IrPd₇ (Fm3̄m)
functional: GGA-PBEsol
density of states within about 0.2 eV of the Fermi level: 1.760 states/eV per atom
shear modulus (Hill average): 70.59 GPa
Young's modulus (Hill average): 191.9 GPa
elastic constant C11: 280.3 GPa
elastic constant C12: 199.9 GPa
elastic constant C44: 102.8 GPa

Sc₃La₂P₄As (Imm2)
functional: AM05
density of states within about 0.2 eV of the Fermi level: 0.132 states/eV per atom

Pb2C (I-4m2)
functional: HSE06
density of states within about 0.2 eV of the Fermi level: 0.369 states/eV per atom

Ta3Nb4 (I4/mmm), -2.4% biaxial strain in the (001) plane
functional: HSE06
density of states within about 0.2 eV of the Fermi level: 1.128 states/eV per atom
energy relative to the unstrained cell: 15.48 meV/atom
mean in-plane stress, positive in tension: -6.243 GPa

ZrY₂N₂ (R3̄m)
functional: r2SCAN+rVV10
density of states within about 0.2 eV of the Fermi level: 0.434 states/eV per atom

Mo₂TaHf (P4/mmm)
functional: HSE06
density of states within about 0.2 eV of the Fermi level: 1.049 states/eV per atom
mean Fermi velocity: 5.148 10⁵ m/s

CuMo₄Nb₃ (I4/mmm)
functional: r²SCAN
density of states within about 0.2 eV of the Fermi level: 0.885 states/eV per atom

Ta3CrRu4 (Im-3m), on the lattice of V3CrRu4
functional: AM05
density of states within about 0.2 eV of the Fermi level: 0.669 states/eV per atom
spin polarisation near the Fermi level: 31.28 %
largest spin moment on one atom: 2.625 μB

CuPO₂ (I4̄2d)
functional: GGA-PBEsol
density of states within about 0.2 eV of the Fermi level: 0.375 states/eV per atom

Nb3Ru4Ir (I4/mmm)
functional: HISS
density of states within about 0.2 eV of the Fermi level: 0.605 states/eV per atom

Pb₃GeSi₆ (R3m), on the lattice of Sn3GeSi6
functional: r²SCAN
density of states within about 0.2 eV of the Fermi level: 0.117 states/eV per atom

Zn₃Pt₂Sr (P6/mmm), +3.38% shear strain between [11-20] and [1-100]
functional: rev-vdW-DF2
density of states within about 0.2 eV of the Fermi level: 0.354 states/eV per atom